Simulation summary

Formula  Symmetry  Functional  Elastic-constant Debye temperature TD [K]
BeCu2SiTe4  I-4  PBEsol  268.5
ScSbSe3  #11  PET-OMat-S (machine-learned potential)  181.3
ordered In0.2Ga0.6Al0.2As  #44  PET-OMat-S (machine-learned potential)  299.4
GaSc2BP4  #6  PBEsol  459.5
PdNiIn2  P4/mmm  PBEsol  262.4
ordered Mg0.5Cd0.25Zn0.25O  #156  PBEsol  388.0
CaAg3Ga2  #65  PBEsol  276.8
ordered Cd0.75Hg0.25SnS  #8  PBEsol  160.3
ordered Ge0.5Si0.5O2  #13  PBEsol  911.5
Lu2Ga  #139  HSE06  241.1
CoAl3  #63  PBEsol  527.4
ScCuSSe  #12  PBEsol  333.0
KLu2FeO6  #148  PBEsol  365.2
TaWMo2As4  #25  PBEsol  419.8
Ga3BAsSb2P  #6  PET-OMAD-S (machine-learned potential)  313.7
V10CuAg  C2/m  PET-MAD-S 1.6 (machine-learned potential)  378.9
Ca2VO3  Immm  PBEsol  664.4
HfNb3C4  #65  PBEsol  700.8
Ag4I3Cl  Pm-3m  PBEsol  157.6
La2PtCuZn4  #38  PBEsol  234.6
Hg4RhNi  #139  PET-OMat-S (machine-learned potential)  203.6
Pt2IrGe  Fmmm  PBEsol  243.2
Pb6STe5  #164  PBEsol  189.9
Ba2Sr2P2O  I4/mmm  GAM  275.6